DFT results

Calculations on the defect pair of platinum and off-center carbon, each replacing one nickel atom, in nickel monosilicide (Pnma, no. 62) (MnP prototype, 96 sites in the supercell, d = 3.37 Å, site distance 2.69 Å, common host neighbours: 1, 4 Si + 1 Ni around C) with RPBE on rescaled r2SCAN geometries (remark: not checked against measurements; may include binding to the vacancy beside C; the interaction reaches far, so further shells and periodic images may matter) yield a binding energy Eb (positive values indicate an attractive interaction) of -0.060 eV.
Calculations on Al on Si's site near the interface of SiO2 on Si0.75Ge0.25(001) strained to Si (1.3 Å into the amorphous SiO2 from interface 1, at a site bonded to 4 O, Fermi level at the VBM of Si0.75Ge0.25, against fcc Al and Si) with HSE06 hybrid DFT (remark: one site in one model; a hybrid's energy for a metal is a doubtful reference; not checked against measurements) yield a formation energy (q = -1) of 0.04 eV.